DFT results

r2SCAN with HSE06 band edges predicts that a Pd interstitial defect in gallium aluminum phosphide GaAl3P4 in P-43m, cubic (ordered alloy, at the chemical-potential limit that minimizes the defect formation energy, μ_Pd = -0.74 eV referenced to the element) (remark: a lower state may be missing; the defect may not keep this charge in a larger cell; an unsure finite-size correction; not checked against measurements) has an E_form at the VBM (q = +3) of 2.00 eV.
r2SCAN with HSE06 band edges predicts that Cl on S's site in zinc-blende ZnS in F-43m (in the growth that favours it most, with chemical potentials relative to the elements of -2.07 eV for Cl and -1.97 eV for S) (remark: not checked against measurements) has an E_form at the VBM (q = +1) of -1.46 eV, an E_form at the VBM (q = -1) of 5.19 eV and a formation energy (E_F = E_g/2) of 0.23 eV.
r2SCAN with HSE06 band edges gives an Au interstitial defect in dysprosium oxide in Ia-3, cubic (optimal growth conditions for doping, Au at 0 eV on a chemical-potential scale where the pure element is 0) (remark: a lower state may be missing; the defect may not keep this charge in a larger cell; an unsure finite-size correction; the guest's 4f shell is frozen; not checked against measurements) an E_form at the VBM (q = +5) of -1.24 eV.
r2SCAN+rVV10 with HSE06 band edges predicts that a Mo interstitial defect in Ge4SSe3 in P-1, triclinic (ordered alloy, at the chemical-potential limit that minimizes the defect formation energy, μ_Mo = -1.78 eV referenced to the element) (remark: a lower state may be missing; an unsure finite-size correction; not checked against measurements) has an E_form at the VBM (q = +4) of 2.47 eV.
r2SCAN+rVV10 with HSE06 band edges predicts that an Ar interstitial defect in magnesium cadmium telluride Mg3CdTe4 in P-43m, cubic (ordered alloy, at the chemical-potential limit that minimizes the defect formation energy, μ_Ar = 0 eV referenced to the element) (remark: a lower state may be missing; not checked against measurements) has an E_form at the VBM (q = 0) of 1.68 eV, an E_form at the VBM (q = -1) of 4.92 eV, an E_form at the VBM (q = -2) of 7.81 eV and a formation energy (E_F = E_g/2) of 1.68 eV.
HSE06 gives an As interstitial defect in magnesium zinc selenide MgZnSe2 in P-4m2, tetragonal (chemically ordered alloy, elemental reservoirs (Δμ_i = 0 for all species)) (remark: a lower state may be missing; the guest may have taken a host atom's site; not checked against measurements) an E_form at the VBM (q = +3) of 0.37 eV and an E_form at the VBM (q = +2) of 0.91 eV.
r2SCAN with HSE06 band edges predicts that an Er-for-Ta substitution in tantalum(V) nitride in Cmcm, orthorhombic (occupying the 4c position with 6 neighbouring N at an average of 2.08 Å, chemical potentials -3.47 eV (Er) and -1.68 eV (Ta) measured from their elemental values) (remark: the guest's 4f shell is frozen; not checked against measurements) has an E_form at the VBM (q = +4) of 1.39 eV, an E_form at the VBM (q = +3) of 1.34 eV, an E_form at the VBM (q = +2) of 1.78 eV and an E_form at the VBM (q = +1) of 2.62 eV.
r2SCAN with HSE06 band edges predicts that Br on As's site in Ga7AlAs8 in F-43m (an ordered alloy, on the 16e site with 4 Ga neighbours at a mean 2.46 Å, in the growth that favours it most, with chemical potentials relative to the elements of -1.56 eV for Br and -0.9 eV for As) (remark: not checked against measurements) has an E_form at the VBM (q = +2) of 0.40 eV and a formation energy (E_F = E_g/2) of 1.88 eV.
HSE06 predicts that interstitial Ag in monoclinic ZrO2 in P21/c (with the pure elements as reservoirs) (remark: a lower state may be missing; not checked against measurements) has an E_form at the VBM (q = +2) of -0.24 eV.
r2SCAN+rVV10 with HSE06 band edges gives a Gd-for-Al substitution in indium aluminum arsenide In3AlAs4 in P-43m, cubic (atomically ordered alloy, growth limit most favourable to defect formation, gadolinium and aluminum chemical potentials of -2.92 and -0.49 eV, respectively, measured from the elements) (remark: the guest's 4f shell is frozen; not checked against measurements) an E_form at the VBM (q = 0) of 1.73 eV and a formation energy (E_F = E_g/2) of 1.73 eV.
r2SCAN with HSE06 band edges predicts that a Si-for-Zn substitution in S3SeZn4 in P-43m, cubic (atomically ordered alloy, growth limit most favourable to defect formation, silicon and zinc chemical potentials of 0 and -0.83 eV, respectively, measured from the elements) (remark: not checked against measurements) has an E_form at the VBM (q = +2) of -1.76 eV, an E_form at the VBM (q = +1) of 0.39 eV, an E_form at the VBM (q = 0) of 2.39 eV, an E_form at the VBM (q = -1) of 5.51 eV and a formation energy (E_F = E_g/2) of 1.27 eV.
r2SCAN with HSE06 band edges gives a Br-for-O substitution in ferroelectric lithium tantalate (best-case growth conditions for incorporation, μ_Br = -1.73 eV and μ_O = -4.2 eV with the elemental standard states as zero) (remark: an unsure finite-size correction; not checked against measurements) an E_form at the VBM (q = +5) of -6.32 eV.
r2SCAN+rVV10 with HSE06 band edges predicts that a Ca-for-Al substitution in Al4AsSb3 in P-43m, cubic (atomically ordered alloy, growth limit most favourable to defect formation, calcium and aluminum chemical potentials of -2.25 and -0.48 eV, respectively, measured from the elements) (remark: not checked against measurements) has an E_form at the VBM (q = +1) of 2.36 eV, an E_form at the VBM (q = -1) of 2.52 eV and a formation energy (E_F = E_g/2) of 1.81 eV.
r2SCAN+rVV10 with HSE06 band edges gives a Sc-for-Bi substitution in BiSbTe3 in P2/m, monoclinic (atomically ordered alloy, growth limit most favourable to defect formation, scandium and bismuth chemical potentials of -3.61 and -0.67 eV, respectively, measured from the elements) (remark: an unsure finite-size correction; not checked against measurements) an E_form at the VBM (q = +2) of 1.11 eV, an E_form at the VBM (q = 0) of 0.13 eV and a formation energy (E_F = E_g/2) of 0.13 eV.
r2SCAN+rVV10 with HSE06 band edges gives a Pd-for-Zn substitution in zinc-blende ZnTe (best-case growth conditions for incorporation, μ_Pd = -0.45 eV and μ_Zn = -0.77 eV with the elemental standard states as zero) (remark: the defect may not keep this charge in a larger cell; not checked against measurements) an E_form at the VBM (q = +2) of 1.65 eV.
r2SCAN with HSE06 band edges predicts that Sr on Al's site in InAl7N8 in Cm (an ordered alloy, on the 2a site with 4 N neighbours at a mean 1.91 Å, with chemical potentials relative to the elements of -2.06 eV for Sr and -3.06 eV for Al) (remark: not converged with the cell's size; not checked against measurements) has an E_form at the VBM (q = -1) of 5.53 eV and a formation energy (E_F = E_g/2) of 3.27 eV.